Simulation summary

r²SCAN gives ZrGa$_{2}$ (Cmmm) a percent change of axes for 1 percent of volume (a) of 0.31, a percent change of axes for 1 percent of volume (b) of 0.38 and a percent change of axes for 1 percent of volume (c) of 0.31.
r²SCAN predicts that Tc5Si3 (I4/mcm) has a percent change of axes for 1 percent of volume (a) of 0.29 and a percent change of axes for 1 percent of volume (c) of 0.41.
r²SCAN+rVV10 predicts that VTe$_{2}$ (C2/m) has a percent change of axes for 1 percent of volume (a) of 0.48, a percent change of axes for 1 percent of volume (b) of 0.16 and a percent change of axes for 1 percent of volume (c) of 0.22.
r²SCAN+U gives La4Ni3O8 (I4/mmm) a percent change of axes for 1 percent of volume (a) of 0.27 and a percent change of axes for 1 percent of volume (c) of 0.46.
r²SCAN+rVV10 predicts that NaSn2Cl5 (Pnnm) has a percent change of axes for 1 percent of volume (a) of 0.49, a percent change of axes for 1 percent of volume (b) of 0.24 and a percent change of axes for 1 percent of volume (c) of 0.27.
r²SCAN+rVV10 gives Cu2Al2Te3S (C2) a percent change of axes for 1 percent of volume (a) of 0.31, a percent change of axes for 1 percent of volume (b) of 0.36 and a percent change of axes for 1 percent of volume (c) of 0.33.
r²SCAN gives güggenite (Cu$_{2}$MgO$_{3}$) a percent change of axes for 1 percent of volume (a) of 0.07, a percent change of axes for 1 percent of volume (b) of 0.39 and a percent change of axes for 1 percent of volume (c) of 0.54.
r²SCAN gives Ru$_{2}$Al$_{3}$ (I4/mmm) a percent change of axes for 1 percent of volume (a) of 0.30 and a percent change of axes for 1 percent of volume (c) of 0.39.
r²SCAN predicts that RuB (Immm) has a percent change of axes for 1 percent of volume (a) of 0.48, a percent change of axes for 1 percent of volume (b) of 0.25 and a percent change of axes for 1 percent of volume (c) of 0.26.
r²SCAN predicts that LaSeF (P6$_{3}$/mmc) has a percent change of axes for 1 percent of volume (a) of 0.25 and a percent change of axes for 1 percent of volume (c) of 0.50.
r²SCAN+rVV10 predicts that Ag6TaVS8 (P-4m2) has a percent change of axes for 1 percent of volume (a) of 0.33 and a percent change of axes for 1 percent of volume (c) of 0.34.
r²SCAN gives YRh$_{2}$PtB (P4/mmm) a percent change of axes for 1 percent of volume (a) of 0.35 and a percent change of axes for 1 percent of volume (c) of 0.31.
r²SCAN gives LaNb$_{4}$O$_{6}$ (P4/mmm) (remark: In frozen waves, with the same functional and other k-points, the mode nearest to the one at 116 cm⁻¹ lies at 137, so that frequency is doubtful) a percent change of axes for 1 percent of volume (a) of 0.28 and a percent change of axes for 1 percent of volume (c) of 0.43.
r²SCAN predicts that La(CO$_{3}$)F (P-62m) has a percent change of axes for 1 percent of volume (a) of 0.38 and a percent change of axes for 1 percent of volume (c) of 0.25.
r²SCAN gives Ti$_{3}$Ge (I-4) a percent change of axes for 1 percent of volume (a) of 0.33 and a percent change of axes for 1 percent of volume (c) of 0.35.
r²SCAN predicts that triclinic Mg$_{2}$V$_{2}$O$_{7}$ has a percent change of axes for 1 percent of volume (a) of 0.16, a percent change of axes for 1 percent of volume (b) of 0.37 and a percent change of axes for 1 percent of volume (c) of 0.47.
r²SCAN+rVV10 predicts that C$_{8}$H$_{16}$Au$_{2}$N$_{8}$Zn (C2/m) has a percent change of axes for 1 percent of volume (a) of 0.02, a percent change of axes for 1 percent of volume (b) of 0.23 and a percent change of axes for 1 percent of volume (c) of 0.32.
r²SCAN gives CaPdIn2 (Cmcm) a percent change of axes for 1 percent of volume (a) of 0.24, a percent change of axes for 1 percent of volume (b) of 0.45 and a percent change of axes for 1 percent of volume (c) of 0.31.
r²SCAN predicts that orthorhombic Y$_{2}$TiO$_{5}$ (Pnma) has a percent change of axes for 1 percent of volume (a) of 0.42, a percent change of axes for 1 percent of volume (b) of 0.28 and a percent change of axes for 1 percent of volume (c) of 0.30.
r²SCAN predicts that petedunnite (CaZnSi$_{2}$O$_{6}$) has a percent change of axes for 1 percent of volume (a) of 0.34, a percent change of axes for 1 percent of volume (b) of 0.43 and a percent change of axes for 1 percent of volume (c) of 0.34.
r²SCAN gives TiRhSi (Pnma) a percent change of axes for 1 percent of volume (a) of 0.40, a percent change of axes for 1 percent of volume (b) of 0.33 and a percent change of axes for 1 percent of volume (c) of 0.27.
r²SCAN gives alpha-MoB$_{2}$ a percent change of axes for 1 percent of volume (a) of 0.27 and a percent change of axes for 1 percent of volume (c) of 0.46.
r²SCAN predicts that Pt$_{2}$NiGe (Fmmm) has a percent change of axes for 1 percent of volume (a) of 0.50, a percent change of axes for 1 percent of volume (b) of 0.17 and a percent change of axes for 1 percent of volume (c) of 0.33.
r²SCAN predicts that BaCa$_{6}$O(PO$_{4}$)$_{4}$ (R-3m) has a percent change of axes for 1 percent of volume (a) of 0.31 and a percent change of axes for 1 percent of volume (c) of 0.39.
r²SCAN predicts that YPd$_{2}$O$_{4}$ (I4$_{1}$/a) has a percent change of axes for 1 percent of volume (a) of 0.39 and a percent change of axes for 1 percent of volume (c) of 0.22.
r²SCAN+rVV10 predicts that SrMo$_{2}$O$_{5}$(SeO$_{3}$)$_{2}$ (P-1) has a percent change of axes for 1 percent of volume (a) of 0.51, a percent change of axes for 1 percent of volume (b) of 0.06 and a percent change of axes for 1 percent of volume (c) of 0.18.
r²SCAN predicts that La$_{2}$Zn$_{6}$Ge$_{3}$ (P-62m) has a percent change of axes for 1 percent of volume (a) of 0.32 and a percent change of axes for 1 percent of volume (c) of 0.36.
r²SCAN+U gives Bi$_{2}$NiMnO$_{6}$ (P2$_{1}$/c) a percent change of axes for 1 percent of volume (a) of 0.11, a percent change of axes for 1 percent of volume (b) of 0.60 and a percent change of axes for 1 percent of volume (c) of 0.31.
r²SCAN+rVV10 gives Bi$_{3}$TeS$_{2}$ (P-3m1) a percent change of axes for 1 percent of volume (a) of 0.08 and a percent change of axes for 1 percent of volume (c) of 0.84.
r²SCAN gives cuprostibite (Cu$_{2}$Sb) a percent change of axes for 1 percent of volume (a) of 0.40 and a percent change of axes for 1 percent of volume (c) of 0.20.
r²SCAN gives WC-type TaN a percent change of axes for 1 percent of volume (a) of 0.35 and a percent change of axes for 1 percent of volume (c) of 0.29.
r²SCAN+rVV10 predicts that ordered ZnTe$_{0.25}$Se$_{0.75}$ (R3m) has a percent change of axes for 1 percent of volume (a) of 0.34 and a percent change of axes for 1 percent of volume (c) of 0.32.